Computed values

* Sc4InGaO (Cmcm): r2SCAN CIE L* 74, redness (a*) 4, CIELAB yellow-blue coordinate b* 4, CIELAB chroma C* 5
* Cr3VW4 (P4/mmm): r2SCAN CIE L* 80, redness (a*) -1, CIELAB yellow-blue coordinate b* 0.00, CIELAB chroma C* 1
* Ru2HfGe (Fm-3m): r2SCAN CIE L* 77, redness (a*) -4, CIELAB yellow-blue coordinate b* 5, CIELAB chroma C* 6
* CaOs4Si2 (Cmmm): r2SCAN CIE L* 78, redness (a*) 1, CIELAB yellow-blue coordinate b* -4, CIELAB chroma C* 5
* Al3Ni2Sr (Cmcm): r2SCAN CIE L* 74, redness (a*) 1, CIELAB yellow-blue coordinate b* 1, CIELAB chroma C* 1
* Y7Ge3N2 (Cmmm): r2SCAN CIE L* 69, redness (a*) 1, CIELAB yellow-blue coordinate b* -3, CIELAB chroma C* 3
* Ru4AlSi3 (I4/mmm): r2SCAN CIE L* 67, redness (a*) -2, CIELAB yellow-blue coordinate b* -5, CIELAB chroma C* 5
* CaLaNi2P2 (P-3m1): r2SCAN CIE L* 74, redness (a*) -5, CIELAB yellow-blue coordinate b* 19, CIELAB chroma C* 20
* CuInNb2 (P4/mmm): r2SCAN CIE L* 76, redness (a*) 2, CIELAB yellow-blue coordinate b* -4, CIELAB chroma C* 5
* ordered SrCu2Sn1.5Ge0.5 (P-4m2): r2SCAN CIE L* 76, redness (a*) 11, CIELAB yellow-blue coordinate b* 15, CIELAB chroma C* 19
* CLa2S (R-3m): r2SCAN CIE L* 56, redness (a*) 5, CIELAB yellow-blue coordinate b* 0.00, CIELAB chroma C* 5
* HfRh3B (Pm-3m): r2SCAN CIE L* 72, redness (a*) 6, CIELAB yellow-blue coordinate b* -13, CIELAB chroma C* 14